the aqueous cleavage of the Si-N bond of Si(OH)2-NH in the ring Si(OH)2NH(SiH2NH) (a cluster model of silicon nitride) by water (pure water, 3 explicit water molecules added, via the associative pathway) was studied in LC-ωPBE-D3(BJ)/SMD//B3LYP-D4 (remark: this method missed its lab check), where its ΔG(separated reactants → reactant complex) at 25 °C equals 14.4 kJ mol⁻¹, its relative Gibbs energy of TS1 (Si-O formation, 25 °C, separated reactants taken as zero) equals 46.4 kJ mol⁻¹, its free energy of the adduct intermediate relative to the isolated reactants at 25 °C equals 32.6 kJ mol⁻¹ and its product-complex free energy at 25 °C, referenced to the free reactants equals -92.2 kJ mol⁻¹.
Within harmonic transition-state theory on r²SCAN+rVV10//rev-vdW-DF2, the elementary step CHOH* + * → COH* + H* on tetragonal MoSi2(112) with Si termination (remark: the same calculation in rev-vdW-DF2 missed its lab check on barriers) is found to have a log10 of the reverse reaction rate per site in s⁻¹ at unit coverages and 300 °C of 2.3.
gaseous SnMe3(OH) (name: hydroxotrimethyltin) was studied in B2GP-PLYP-D3(BJ)//ωB97X-D3(BJ) (remark: not checked against measurements), where its first vertical ionization energy equals 9.53 eV and its adiabatic IP equals 8.78 eV.
The etch step (*O)(*Si)(*SiH)SiF + HF(g) + H2O(g) → (*Si)(*SiH)SiF2···*OH + H2O(g) (HF adding across the Si-O back bond, with H2O as the proton's relay; O inserted in one of its back bonds) on H-Si(100) surface (2×1, 1 H on each dimer atom) (simulation box with 1.18 nm² in-plane area) was studied in HSE06-D3(BJ)//r²SCAN+rVV10 with a ωB97M-V cluster correction (remark: r2SCAN+rVV10 missed its lab check on barriers), where its E_a (from the adsorbed state) equals 0.81 eV, its energy of the transition state with respect to the infinitely separated reactants equals -0.03 eV and its backward activation energy E_a,b (adsorbed products as reference) equals 0.23 eV.
Within DFT (r2SCAN), a substitutional Li impurity at the Hf site in monoclinic HfO2 (space group #14) (total magnetic moment 3 μB for q = +2 and 2 μB for q = +1) (remark: the same atoms are lower as another defect; the spin is unsure; one charge would lose its carrier to a band; depends on the cell's size) is found to have a generalized coordinate change ΔQ, charge states +2/+1 of 0.87 amu^½ Å and a largest atom displacement on changing charge state, +2/+1 of 0.03 angstrom.
An I atom (bonded to Hf; accepting 2 H bonds from O; one of 4 alike) of intact adsorbed HfI4 on hydroxylated (0001) surface of α-Al2O3 with a bridging OH density of 15.3 nm⁻² (surface coverage 0.73 nm⁻²) was studied in PBEsol ΔSCF on r²SCAN+rVV10 geometries (remark: not checked against measurements), where its E_B(I 3d5/2) − E_B(I 3d5/2, I bonded to Hf in HfI4 gas) equals -3.35 eV.
Within DFT (r2SCAN), H interstitial in amorphous Ga-Zn-O (Ga:Zn = 1:5) (model 1 (150 atoms/cell), Fermi level at E_C, reservoir ½H2) (remark: a learned potential made the glass; the activation energy is too high, to judge by measurements) is found to have a formation energy of the most stable site plus percolation barrier for migration, charge +1 of 0.27 eV.
Within harmonic transition-state theory on optB88-vdW//rev-vdW-DF2, CHCHCHCHCHC* dissociation to CHCCHCHCHC* + H* over the Ru/Si-terminated CsCl-type RuSi(110) slab (remark: the same calculation in rev-vdW-DF2 missed its lab check on barriers; the barrier may be too low, as DFT didn't follow the whole path) is found to have a base-10 logarithm of the forward reaction rate constant in s⁻¹ at 200 °C of 4.4, a base-10 logarithm of the forward reaction rate constant in s⁻¹ at 300 °C of 6.0, a base-10 logarithm of the forward reaction rate constant in s⁻¹ at 400 °C of 7.2 and a log10 of the reverse reaction rate per site in s⁻¹ at unit coverages and 300 °C of 5.1.
Within harmonic transition-state theory on optB88-vdW//rev-vdW-DF2, SiF3N(CH3)2(ads) → N(CH3)2(ads) + SiF3(ads) on Si-terminated t-WSi2(112) (remark: the same calculation in rev-vdW-DF2 missed its lab check on barriers) is found to have a base-10 logarithm of the forward reaction rate constant in s⁻¹ at 200 °C of 5.0, a base-10 logarithm of the forward reaction rate constant in s⁻¹ at 300 °C of 6.2, a base-10 logarithm of the forward reaction rate constant in s⁻¹ at 400 °C of 7.1, a log10 of the reverse reaction rate per site in s⁻¹ at unit coverages and 300 °C of -1.7 and a log10 of the reaction probability per gas-surface collision at 300 °C of -4.5.
Within LAK on r²SCAN geometries, an O atom (bonded to 3 In and 1 Ga; to 2 In, 1 Ga and 1 Zn without the defect; 2.91 Å from the defect) at interstitial H (charge -1; as a hydroxyl; nearest metals Zn at 2.4 Å, In at 2.6 Å, Zn at 2.6 Å, In at 2.7 Å and Zn at 2.9 Å) in a-InGaZnO (In:Ga:Zn = 5:1:3) (remark: such values missed their lab check; a learned potential made the glass; it may ionize in a larger cell; metals trap two of the electrons, and in HSE06 such forms are almost never as stable as charge +1; includes a lasting rearrangement of the glass) is found to have a nuclear quadrupole coupling constant C_Q of ¹⁷O of 3.04 MHz.
Within rev-vdW-DF2, the surface step CNH(ads) → NH(ads) + C(ads) on C54-phase TiSi2(111) with Si termination (remark: this method missed its lab check; the surface itself rearranges) is found to have an activation energy (E_a) relative to the adsorbed reactant state of 0.62 eV.
hexagonal Pt5Ca (space group #191) was studied in DFT-PBEsol (remark: not checked against measurements), where its (ρ₀λ)_a, constant mean free path equals 14.0 ×10⁻¹⁶ Ω m², its (ρ₀λ)_c, constant mean free path equals 8.46 ×10⁻¹⁶ Ω m² and its (ρ₀λ)_avg, average over transport directions, constant mean free path equals 11.5 ×10⁻¹⁶ Ω m².